{"formula": "Ag2Sb2SeS5", "sg": "Cm", "xc": "mBEEF", "remark": "doubtful: the cell and its end members may not have kept one structure", "formation energy referenced to the Cmcm phases of AgSbSe3 and AgSbS3 [meV/atom]": 4.392}
{"formula": "AgSSbSe2", "sg": "Cmc2_1, orthorhombic", "xc": "BLYP", "remark": "doubtful: it includes the strain energy of another functional's geometry", "formation energy referenced to the Cmcm phases of AgSbSe3 and AgSbS3 [meV/atom]": 9.291}